Task: estimate the DFT (PBE) result for CsNaBi3F11 (P1, no. 1).
Answer: E_form -2.49 eV atom⁻¹

Task: estimate the DFT (r2SCAN) result for BeB2O4 (I-4, no. 82).
Answer: E_form -2.64 eV atom⁻¹

Task: estimate the DFT (r2SCAN) result for LiLuO2 (C2/m, no. 12).
Answer: E_form -3.15 eV atom⁻¹

Task: estimate the hybrid DFT (HSE06) result for cubic FeF3 (Pm-3m, no. 221).
Answer: E_form -2.69 eV atom⁻¹
When FeF3 (R-3c) is measured, the formation enthalpy is -1042 kJ/mol (298 K).